At the revPBE+D3(BJ) level, sodium indate (R-3m, no. 166) (+2% uniaxial strain along [11-20], other dimensions held) (remark: doubtful) shows a hole conductivity effective mass (directional harmonic mean) of 1.751 mₑ. At the DFT (LDA) level, a 2D slab of indium monosulfide (-1% biaxial strain in its plane) shows a hole conductivity effective mass (directional harmonic mean) of 0.576 mₑ, an elastic strain energy of 1.449 meV per atom and a mean in-plane stress (σxx + σyy)/2 (negative in compression) of -0.412 N/m. Experimentally, ZnSe (F-43m) has a hole mass of 0.6 m_e (density-of-states). At the rev-vdW-DF2 level, zinc(II) selenide shows a hole conductivity effective mass (directional harmonic mean) of 0.211 mₑ. According to DFT (LDA), ordered WSe1.5Te0.5 (P-3m1, no. 164) has a hole conductivity effective mass (directional harmonic mean) of 0.938 mₑ. Experimentally, unstrained CuI (γ, F-43m) has a hole mass of 1.4 m_e. According to PBE+D3(BJ), cuprous iodide (P3m1, no. 156) (+1% biaxial strain in the (0001) plane) has a hole conductivity effective mass (directional harmonic mean) of 0.656 mₑ, an elastic strain energy of 1.196 meV per atom and an avg. in-plane stress (+ = tension) of 0.767 GPa. At the rev-vdW-DF2 level, AlBN2 (P-3m1, no. 164) shows a hole conductivity effective mass (directional harmonic mean) of 3.106 mₑ. According to DFT-r2SCAN, Ge2ZrTiO6 (Amm2) has a hole conductivity effective mass (directional harmonic mean) of 0.776 mₑ. According to DFT-PBEsol, Fe2Se3O9 (P6_3/m, no. 176) (remark: not the ground state; doubtful) has a hole conductivity effective mass (directional harmonic mean) of 3.439 mₑ. At the rev-vdW-DF2 level, ordered Sn0.5Ge0.5O (Cmc2_1, no. 36) shows a hole conductivity effective mass (directional harmonic mean) of 1.007 mₑ. According to DFT-PBE, NaMnO2 (P-1) (at 4.5 GPa) (remark: doubtful) has a hole conductivity effective mass (directional harmonic mean) of 3.176 mₑ. At the DFT (LDA) level, hexagonal boron nitride (+2% uniaxial strain along [0001]) (remark: doubtful) shows a hole conductivity effective mass (directional harmonic mean) of 0.962 mₑ. According to DFT-PBEsol, Zn2STe (P-4m2) has a hole conductivity effective mass (directional harmonic mean) of 0.231 mₑ.